According to PBEsol, Si: the Si(001) surface with 1 F, 1 Si and 1 H added, structure b881d2 has an energy relative to the starting structure of -0.60 eV. According to PBEsol, HfO2: the (−111) surface of monoclinic HfO2 with 1 C, 2 F and 3 H added, structure 6802c0 has an energy relative to the starting structure of -5.72 eV. At the DFT (r2SCAN) level, SiO2: α-quartz with 1 C and 3 N added, and 2 O removed, structure a0afcb shows an energy relative to the starting structure of -0.42 eV.